DFT results

[DFT (PBEsol)] AlCInSc₂ (space group P4/mmm): density of states within about 0.4 eV of the Fermi level = 0.269 states/eV per atom, shear modulus (Hill average) = 84.90 GPa, Young's modulus (Hill average) = 202.9 GPa, elastic constant C11 = 234.7 GPa, elastic constant C12 = 21.42 GPa, elastic constant C13 = 70.79 GPa
[LDA (VWN)] Co₁₁Pd₃ (space group P3m1), substitutional Zn impurity at the Co site (site 9 of 11), 9.09% Zn: density of states within about 0.4 eV of the Fermi level = 0.957 states/eV per atom, spin polarisation near the Fermi level = -48.04 %, net spin moment of the cell = 16.82 μB, largest spin moment on one atom = 1.752 μB
[r²SCAN+SOC] B₆CaW₂ (space group Immm), substitutional C impurity at the B site (8-fold site), 1 in 18: density of states within about 0.4 eV of the Fermi level = 0.220 states/eV per atom
[HSE06 hybrid DFT] CuPd₁₄Ta (space group P4/mmm): density of states within about 0.4 eV of the Fermi level = 0.637 states/eV per atom
[r2SCAN meta-GGA] Ni₄P₂Zr (space group P4₂/mnm): density of states within about 0.4 eV of the Fermi level = 0.679 states/eV per atom
[HSE06 hybrid DFT] Ge₄Hf₂Ni₄Ti (space group Immm), neutral Ti-on-Ni antisite, 33-atom cell: density of states within about 0.4 eV of the Fermi level = 0.356 states/eV per atom
[HSE06 hybrid DFT] Pt5NiAl9 (space group P3m1), neutral Al vacancy (site 4 of 9), 45-atom cell (remark: doubtful): density of states within about 0.4 eV of the Fermi level = 0.203 states/eV per atom
[DFT (PBEsol)] HfNi₄Rh (space group F-43m), substitutional Au impurity at the Rh site, 1 in 4: density of states within about 0.4 eV of the Fermi level = 1.199 states/eV per atom
[HSE06 hybrid DFT] Ca₁₂EuSr (space group R-3): density of states within about 0.4 eV of the Fermi level = 1.030 states/eV per atom, spin polarisation near the Fermi level = 8.36 %, largest spin moment on one atom = 7.334 μB
[r²SCAN+SOC] As₃Sb₂Sc₆Te (space group C2/m): density of states within about 0.4 eV of the Fermi level = 0.279 states/eV per atom
[HISS] Pd3S (space group Cmcm), P substituting for S, 1 in 8: density of states within about 0.4 eV of the Fermi level = 0.271 states/eV per atom
[HISS] Zr5Cu3 (space group P4/mmm), neutral H interstitial, 32-atom cell (remark: doubtful: the cells may differ in a second way, such as a distortion that only some of them made, so their differences needn't come from the stated change): density of states within about 0.4 eV of the Fermi level = 0.593 states/eV per atom
[DFT-LDA] AuIn₂ (space group Fm-3m): density of states within about 0.4 eV of the Fermi level = 0.308 states/eV per atom
[DFT (PBEsol)] RuFeIr6 (space group P4/mmm), Ni substituting for Fe, 1 in 4: density of states within about 0.4 eV of the Fermi level = 0.993 states/eV per atom, largest spin moment on one atom = 2.332 μB
[HSE06 hybrid DFT] HfZrCS (space group R3m), neutral S vacancy, 28-atom cell: density of states within about 0.4 eV of the Fermi level = 0.175 states/eV per atom
[vdW-DF3-opt2] As₃SSc₈Te₄ (space group R-3m), neutral H interstitial, 32-atom cell: density of states within about 0.4 eV of the Fermi level = 0.459 states/eV per atom
[GAM] Ge₃Zr₅ (space group Fmmm), substitutional Ga impurity at the Ge site (9-fold site), 1 in 12: density of states within about 0.4 eV of the Fermi level = 0.908 states/eV per atom
[HSE03] PtRh₂Y (space group C2/m), substitutional Al impurity at the Pt site (site 1 of 2), 1 in 9: density of states within about 0.4 eV of the Fermi level = 0.544 states/eV per atom
[MS-PBEl] HfN₅Ti₂Zr₂ (space group Immm): density of states within about 0.4 eV of the Fermi level = 0.395 states/eV per atom
[DFT (PBEsol)] Rh2NiInC (space group P4/mmm): density of states within about 0.4 eV of the Fermi level = 0.585 states/eV per atom
[r²SCAN+D3(BJ)] Hf₂S₅SnTe (space group P3m1), neutral Te self-interstitial, 36-atom cell (remark: doubtful): density of states within about 0.4 eV of the Fermi level = 0.095 states/eV per atom
[r²SCAN+SOC] Hf₂Se₆Ta, neutral Hf-on-Ta antisite in a sheet, 36-atom cell: density of states within about 0.4 eV of the Fermi level = 0.328 states/eV per atom
[OFR2] CaPt₅Sb (space group P-1): density of states within about 0.4 eV of the Fermi level = 0.608 states/eV per atom
[HSE06 hybrid DFT] double perovskite strontium ferromolybdate (space group I4/m), substitutional Nb impurity at the Mo site, 1 in 4: density of states within about 0.4 eV of the Fermi level = 0.113 states/eV per atom, spin polarisation near the Fermi level = -99.96 %, net spin moment of the cell = 17 μB, largest spin moment on one atom = 4.063 μB
[BEEF-vdW] As₂BaLaPd₂ (space group P-3m1), neutral Ba vacancy, 24-atom cell: density of states within about 0.4 eV of the Fermi level = 0.644 states/eV per atom
[r²SCAN+SOC] AlAuC₂V₄ (space group P-6m2), neutral Al vacancy, 32-atom cell: density of states within about 0.4 eV of the Fermi level = 0.600 states/eV per atom
[BEEF-vdW] AlGe₃Sr₂Zn₄ (space group P-4m2), neutral Ge vacancy (4-fold site), 30-atom cell: density of states within about 0.4 eV of the Fermi level = 0.263 states/eV per atom
[HSE06 hybrid DFT] LaO₄Sc₂ (space group I4₁/amd): density of states within about 0.4 eV of the Fermi level = 0.330 states/eV per atom
[optB88-vdW] HfSe₈SnTa₂ (space group P2/m), neutral Ta vacancy, 36-atom cell: density of states within about 0.4 eV of the Fermi level = 0.264 states/eV per atom
[r2SCAN meta-GGA] HfTiGe (space group P4/nmm), neutral Ti-on-Hf antisite, 24-atom cell: density of states within about 0.4 eV of the Fermi level = 0.744 states/eV per atom
[HSE06 hybrid DFT] Ge₄La₃Pd₄ (space group C2/m), substitutional Ga impurity at the Ge site (5-fold site), 1 in 12: density of states within about 0.4 eV of the Fermi level = 0.489 states/eV per atom
[DFT (PBEsol)] PtRu₂Sc₃ (space group P-3m1): density of states within about 0.4 eV of the Fermi level = 0.414 states/eV per atom